First-principles data

| formula | space group | case | method | remark | result |
|---|---|---|---|---|---|
| reaction chain-C6* → CCCCC* + C* on Co/Si-terminated CoSi(100) | - | chain-C6: a chain of bare carbon atoms | RPBE//rev-vdW-DF2 | the barrier may be far too high, as the path may not begin at the reactant's lowest pose | activation energy from the adsorbed reactant 2.04 eV |
| amorphous HfO2 between TiN(001) electrodes with 5.2 more O per nm² | - | O atom (bonded to 1 Ti at 1.96 Å and 2 Hf at 2.09 to 2.24 Å; 2.3 Å from the defect's centre; 2.1 Å into the amorphous HfO2 from the electrode's outer plane) at an O vacancy (2.1 Å into the amorphous HfO2 from the electrode's outer plane) in a stack | LAK ΔSCF on r2SCAN geometries | atoms' shifts narrowly missed their lab check; one small model of the interface; the stack has a lower, rebuilt form; the oxide's binding energies are probably too high | O 1s binding energy relative to the Fermi level, calibrated to one measured line 530.61 eV |
| the aqueous cleavage of the Ge-O bond of GeH2(SiH3)-OH (a cluster model of SiGe) by HF | - | 3 further explicit waters, etchant at 1 mol/L, associative path | B3LYP-D4/C-PCM | this method missed its lab check | free energy difference at 25 °C between the two points that fix the ωB97M-V barrier (upper minus lower) 60.8 kJ/mol |
| gaseous W(C6H6)(CO)3 | - | name: (benzene)tricarbonyltungsten | ωB97M-V//ωB97X-D3(BJ) | - | C 2p character of the excess-electron orbital in the relaxed anion 81 %; W 5d character of the excess-electron orbital in the relaxed anion 8 %; added-electron orbital character not attributable to occupied free-atom shells (geometry-optimized anion) 5 %; root-mean-square orbital radius r_rms of the excess electron (relaxed anion) 2.2 Å |
| tantalum disilicide | P6_222 | Au diffusing by the vacancy mechanism, on Si's site, paired with a vacancy of Si | RPBE on r2SCAN geometries | not checked against measurements; activation energies built on it missed their lab check | Em in the (001) plane 0.83 eV; Em (3D), upper bound 0.89 eV; E_saddle,max (solute hops) − E_min (solute–vacancy pair) 0.75 eV |
| transition state for the gas-phase reaction of Si(OCH3)3(CH2CH2CH3) with Si(OH)(NH2)3 to give Si(NH2)3(OSi(OCH3)2(CH2CH2CH3)) and CH3OH | - | singlet path; second reactant: a molecular model of a silanol on nitride; surface modeled: silicon nitride | ωB97X-D3(BJ) | - | distance between the H and O atoms of the bond being made 1.14 Å; Mayer bond order of the forming H-O bond 0.56 |
| bare β-Si3N4(0001) | - | In atom (bonded to 3 N of the surface) of reacted InMe3 (split into In (on N) and 3 × CH3 (on Si)), coverage 0.67 per nm² | r2SCAN ΔSCF on r2SCAN+rVV10 geometries | its lab check passed, but had no case like this; the surface is metastable, as it has a lower form; its calibration, in a metal, may not carry over; other products may be lower | In 3d5/2 XPS binding energy referred to the vacuum level of the surface before adsorption and calibrated to a single measured peak 451.10 eV |
| an extra Bi atom in organosilicate glass (SiCOH) with two methyl groups to three Si | - | charge +1, Fermi level at mid-gap, mean over cells' lowest sites | HSE06 on r2SCAN geometries | not checked against measurements; the glass is a bond-switching model | incorporation energy relative to an isolated Bi atom 0.45 eV |
| zincite (zinc(II) oxide) | - | N interstitial defect, charge +2, spin 1/2, about Cs symmetry, nucleus: O with 4 Zn at 1.93 to 1.97 Å, 2.71 Å from the atom with the most spin, mean of 2 alike | r2SCAN on HSE06 geometries | this charge is never the stable one | Voronoi atomic spin population ρ 0.007 electrons |
| a-InGaZnO4 cooled at a rate of 3 × 10¹² K/s | - | In atom (neighbours O at 2.07, 2.10, 2.14, 2.19 and 2.27 Å; nearest metal Zn at 3.02 Å; 4.21 Å from the defect) at an O vacancy (charge +1; the missing O was bonded to 1 In, 1 Ga and 1 Zn; nearest metals In at 1.8 Å, Ga at 2.2 Å, Zn at 2.2 Å, Zn at 2.8 Å and Ga at 3.0 Å) | LAK on r2SCAN geometries | a learned potential made the glass; it may ionize in a larger cell; this form is never the stable one in HSE06 | local s spin magnetization inside the PAW sphere 0.004 electrons; spin-up minus spin-down p occupancy of the atom's PAW sphere 0.001 electrons; on-site d spin population (PAW sphere) 0.000 electrons |
| gas-phase dissociation C6H5I⁺ → C6H4I⁺ (SMILES Ic1[c]cccc1) + H | - | parent molecule: iodobenzene | ωB97M-V//ωB97X-D3(BJ) | not checked against measurements | ΔE_diss(0 K) 4.39 eV |
| pristine (001) facet of C54-type TiSi2 | - | surface Ti atom (bonded to 8 Si, and to N of the adsorbate; 0.1 Å above the adsorbate-free surface's top heavy atom) beside intact adsorbed HNMe2, coverage 0.64 per nm² | RPBE ΔSCF on r2SCAN+rVV10 geometries | its lab check passed, but had no case like this; the thin slab distorts; the surface is metastable, as it has a lower form; its calibration, in a metal, may not carry over | Ti 2p3/2 binding energy (referenced to the Fermi level, calibrated to one measured line) 454.03 eV |
| OH⁻-mediated Si–O bond scission in aqueous Si(CH3)3-OSi(OH)3 (a molecular model of a silylated oxide or low-dielectric-constant film) | - | 3 further explicit waters, etchant at 1 mol/L, associative path | B3LYP-D4/C-PCM | this method missed its lab check | free energy difference at 25 °C between the two points that fix the ωB97M-V barrier (upper minus lower) 98.2 kJ/mol |
| polar Pca2₁ ZrO2 with cation-site Ga and anion-site F fractions of 6.25% and 3.12% respectively | - | stress-free, one quasi-random Zr30Ga2O62F2 cell, uniform polarization reversal with the polar and spacer layers swapping roles | HSE06 on r2SCAN+rVV10 geometries | - | theoretical E_gap (at the transition state) 5.67 eV |
| the gas-phase reaction Rh(Me-amd)3 → Rh(Me-amd)2 + Me-amd | - | Me-amd: N,N'-dimethylacetamidinato | r2SCAN-D4//PBE0-D3(BJ) | not checked against measurements | bond dissociation energy at 298 K (as an enthalpy) 232.4 kJ/mol |
| gaseous BMe2(NEtMe) | - | name: (ethylmethylamino)dimethylborane | B2GP-PLYP-D3(BJ)//ωB97X-D3(BJ) | not checked against measurements | first adiabatic ionization energy 8.28 eV |
| diamond cubic Si | Fd-3m | interstitial Y, charge +1, spin 1, about C3v symmetry | HSE06 | the ground state is unsure | total spin-up minus spin-down population of the Si atoms 1.66 electrons; total spin-up minus spin-down population of the Y atoms 0.34 electrons |
| OH-terminated amorphous SiO2 (4.1 OH/nm²) | - | reaction O-H* + (O)2InMe* → (O)3In* + CH4 (later ligand exchange; following O-H* + InMe3 → O-InMe2* + CH4 and then O-H* + O-InMe2* → (O)2InMe* + CH4; the grafted In is bonded to two O of the surface), 1.45 nm² cell | r2SCAN+rVV10 | one patch of a glass that a learned potential made | qB(reacting O, TS) -1.45 e; qB(reacting H, TS) 0.45 e; qB(reacting In, TS) 1.88 e; qB(reacting C, TS) -0.50 e |
| a regular Ga-O bond near the interface of amorphous Al2O3 on amorphous InGaZnO4 | - | 2.3 Å into the amorphous InGaZnO4 from interface 1, total charge 0, reaction: among the atoms of Ga-O + HF, a step that breaks Ga-O and O-H and forms O-H | RPBE | one path at one site in one model; a more direct path may be much lower; not checked against measurements | Ea (forward) 0.47 eV; backward barrier 0.48 eV |
| single Fe atom on freestanding graphene with a divacancy whose 4 edge carbons each bind a single H | - | - | HSE06+rVV10 on r2SCAN+rVV10 geometries | not checked against measurements | activation energy for penetration of the sheet from the site where it lands 0.72 eV; through-sheet diffusion barrier from the deepest site 0.72 eV |
| hexagonal lanthanum(III) oxide | - | H interstitial defect, net spin 0 μB at charge +1 and 1 μB at charge 0 | DD-r2SCAN | one charge is never the lowest (negative U); such values missed their lab check | reorganisation energy λ for q = +1, starting at the q = 0 equilibrium geometry 1.07 eV; Huang–Rhys factor in charge state +1, starting from the geometry of charge state 0 32; effective vibrational energy ħΩ of the charge +1 state along the +1/0 configuration coordinate 28 meV; effective vibrational energy ħΩ of the charge 0 state along the +1/0 configuration coordinate 27 meV |
| amorphous oxide with a metal composition of In:Ga:Zn = 3:1:2 | - | O atom (neighbours Zn at 1.93 Å (which has 5 O), In at 2.10 Å (6 O), In at 2.16 Å (5 O), In at 2.21 Å (5 O)), defect-free, quenched sample 3, 1 eV broadening, energy scale calibrated to ZnO's measured peak | LAK with a full core hole on r2SCAN geometries | not checked against measurements; a learned potential made the glass | O K-edge absorption cross section at the 1st of 4 peaks 0.89 Mb; maximum cross-section σ_max of O K-edge absorption peak 2 of 4 0.82 Mb; O K-edge NEXAFS cross section at the 3rd of 4 maxima 0.59 Mb; photoabsorption cross-section σ at O K-edge peak 4 of 4 0.47 Mb |
| intermediate in the aqueous cleavage of the Si-O bond of Si(OSiH3)(OH)2-OSiH3 (a cluster model of SiO2) by NH2OH (by its O) | - | 3 further explicit waters, etchant at 1 mol/L, associative path; at this point: adduct | B3LYP-D4/C-PCM | - | Si–O distance to the leaving group 1.722 Å |
| gaseous PbOF⁻ | - | singlet, anion of: fluorooxolead | ωB97X-D3(BJ) | - | Pb–O interatomic distance 1.945 Å; Pb–F interatomic distance 2.174 Å; ∠F–Pb–O 103 deg |
| Ga in place of one Al atom 4.0 Å below the Al-terminated Al3Ta(110) surface | - | - | rev-vdW-DF2 | - | signed vertical distance of Ga above the clean slab's top atoms -3.97 Å; off-site displacement of Ga 0.00 Å; Ga–Ta nearest-neighbour distance 2.69 Å; Ga–Al nearest-neighbour distance 2.87 Å; q_Bader(Ga) -0.61 e; maximum host-atom displacement 0.02 Å |
| clean TiN(100) | - | reaction [C6H6N]* + TiCl4 → Cl* + [C6H6N]TiCl3 at a full inhibitor layer of aniline (bound by aniline → C6H6N* + ½ H2; 4.5 per nm²), 1.78 nm² cell | r2SCAN+rVV10 | not checked against measurements; from a constrained structure, not a true saddle; the true top may be higher | ΔETS (vs. separated reactants) 1.87 eV |
| zinc blende Si0.5Ge0.5 | - | vacancy-B pair (V(Si)–B(Ge)), an ordered alloy, net spin 0 μB at charge +1 and 1 μB at charge 0 | DD-r2SCAN | - | generalized coordinate change ΔQ, charge states +1/0 3.34 amu^½ Å; largest atom displacement on changing charge state, +1/0 0.22 Å |
| H-covered diamond(001)-2×1 | - | reaction H* + H* → H2(g) (recombinative desorption) at the two atoms of one dimer (C-H and C-H), 1.01 nm² cell | transition-state theory on r2SCAN+rVV10 | this method missed its lab check on barriers; a spin crossing wasn't calculated; its electronic state is in doubt; the saddle may be that of another motion | log10 of the rate constant in s⁻¹ at 700 °C -7.0; log10 of the rate constant in s⁻¹ at 900 °C -3.1; log10 of the rate constant in s⁻¹ at 1100 °C -0.4 |
| O-doped wurtzite Al0.83Sc0.17N with O on 12.5% of anion sites and charge-compensating vacancies on 4.17% of cation sites | - | stress-free, one quasi-random Al38Sc8N42O6 cell, single domain | HSE06 | not checked against measurements | piezoelectric constant e33 2.30 C/m²; piezoelectric constant e31 -0.82 C/m²; piezoelectric constant e15 -0.27 C/m²; e31,eff of a substrate-clamped thin film -1.96 C/m² |
| amorphous oxide with a metal composition of In:Ga:Zn = 3:1:1 | - | O atom (bonded to 2 In and 2 Zn; 3.66 Å from the defect) at interstitial H (charge -1; as H on metal; nearest metals Zn at 1.7 Å, In at 1.9 Å, In at 3.0 Å, In at 3.3 Å and Ga at 3.4 Å) | r²SCAN | not checked against measurements; a learned potential made the glass; usually not the lowest form at this charge; without the cell's charged background, about 0.2 eV higher per unit of positive charge; with the core hole its sign may differ | initial-state ΔBE(O 1s) vs. the O mean in the defect-free film -0.20 eV; change in the atom's initial-state O 1s binding energy on introducing the defect 0.05 eV |
| CH3N(CH3)CH2CH2NCH2 on Si-terminated CoSi2(111) | - | - | rev-vdW-DF2 | - | closest C(ads)–Si(surf) contact 1.98 Å; closest N(ads)–Si(surf) contact 1.87 Å; closest N(ads)–Co(surf) contact 2.02 Å; longest intra-adsorbate C-N bond length 1.49 Å; d(C–C) in the adsorbate 1.53 Å |
| bare Mo(110) | - | reaction RuCpEt(CO)2 → C9H9O2Ru* + H* (by C-H scission; RuCpEt(CO)2 = dicarbonyl(cyclopentadienyl)(ethyl)ruthenium), 1.12 nm² cell | rev-vdW-DF2//r2SCAN+rVV10 | r2SCAN+rVV10 missed its lab check on barriers | energy barrier with respect to the adsorbed state 0.18 eV; ΔETS (vs. separated reactants) -3.68 eV |